{"compound": "CdHg3S4", "space_group": "P-43m, No. 215", "method": "LDA", "remark": "doubtful: it includes the strain energy of another functional's geometry", "enthalpy of mixing ΔH_mix from the F-43m end members HgS and CdS [meV/atom]": 3.095}